According to r2SCAN, Cl-doped wurtzite CdSe (P6₃mc) with 6.25% of the Se sites replaced by Cl (1.1×10²¹ cm⁻³) (ordered neutral dopants, r2SCAN+rVV10 lattice parameters of the pristine host, spin-orbit coupling neglected) (remark: not checked against measurements) has a theoretical host Eg without dopants of 1.120 eV.

At the HSE06 on r²SCAN geometries level, Si (Fd-3m) doped with 0.781 at.% substitutional Se (3.9×10²⁰ cm⁻³) (neutral dopants in a periodic supercell, undoped r2SCAN lattice parameters, without SOC) (remark: not checked against measurements) shows a theoretical host Eg without dopants of 1.143 eV.

At the HSE06 on r²SCAN geometries level, Cu-substituted ZnSe (F-43m, Zn-site dopant fraction 6.25%, dopant concentration 1.4×10²¹ cm⁻³) (neutral dopants in a periodic supercell, undoped r2SCAN lattice parameters, without SOC) (remark: not checked against measurements) shows a theoretical host Eg without dopants of 2.377 eV.

According to TASK on r²SCAN geometries, P4̅m2 InAlP2 with Te at 1.4×10²¹ cm⁻³ on 6.25% of P sites (chemically ordered alloy, periodic neutral impurities, r2SCAN lattice of the undoped host, spin-orbit coupling neglected) (remark: not checked against measurements; the band edge that is followed isn't the host's outermost in this method) has a theoretical host Eg without dopants of 2.574 eV.

At the LAK on r²SCAN geometries level, Sb-site-doped InSb (F-43m) with 9.0×10²⁰ Ge atoms per cm³ (6.25% of that sublattice) (ordered neutral dopants, r2SCAN+rVV10 lattice parameters of the pristine host, spin-orbit coupling neglected) (remark: not checked against measurements) shows a theoretical host Eg without dopants of 0.350 eV.

At the r2SCAN level, Si-site-doped SiGe (F-43m) with 7.3×10²⁰ Be atoms per cm³ (3.12% of that sublattice) (chemically ordered alloy, periodic neutral impurities, r2SCAN lattice of the undoped host, spin-orbit coupling neglected) (remark: not checked against measurements) shows a theoretical host Eg without dopants of 0.774 eV.

According to r²SCAN on r²SCAN+rVV10 geometries, WS2 (2H polytype, P63/mmc) containing 7.7×10²⁰ Sb atoms per cm³ on 2.08% of its S lattice sites (bulk layered structure, periodically repeated neutral impurities, r2SCAN+rVV10 lattice of the pure host, spin-orbit coupling not included) (remark: not checked against measurements) has a theoretical host Eg without dopants of 1.149 eV.

At the r2SCAN level, GaAs (F-43m) with Al on 3.12% of the Ga sites (6.9×10²⁰ cm⁻³) (periodic array of neutral dopants, at the undoped r2SCAN lattice, no spin-orbit coupling) (remark: not checked against measurements) shows a theoretical host Eg without dopants of 0.926 eV and a theoretical eigenvalue gap between occupied and empty bands of the doped system on the k-mesh used of 0.970 eV.

According to HSE06 on r²SCAN geometries, Sb-site-doped AlSb (F-43m) with 5.4×10²⁰ S atoms per cm³ (3.12% of that sublattice) (ordered neutral dopants, r2SCAN+rVV10 lattice parameters of the pristine host, spin-orbit coupling neglected) (remark: not checked against measurements) has a theoretical host Eg without dopants of 1.739 eV.

According to LAK on r²SCAN geometries, Sb-site-doped InSb (F-43m) with 2.3×10²⁰ C atoms per cm³ (1.56% of that sublattice) (ordered neutral dopants, r2SCAN+rVV10 lattice parameters of the pristine host, spin-orbit coupling neglected) (remark: not checked against measurements) has a theoretical host Eg without dopants of 0.350 eV.

According to LAK on r²SCAN geometries, MgZnO2 in space group Pmc2₁ doped to 2.6×10²¹ cm⁻³ with In on the Zn sublattice (12.5% of sites) (chemically ordered alloy, periodic neutral impurities, r2SCAN lattice of the undoped host, spin-orbit coupling neglected) (remark: not checked against measurements) has a theoretical host Eg without dopants of 2.852 eV.